How well do first-principles methods describe G-phase Ta6Ni16Ge7?

### Lattice constant a
| source | value | notes |
|---|---|---|
| DFT (PBE) | 11.43 Å | calculated |
| expt. | 11.446 Å | Mg6Cu16Si7 type |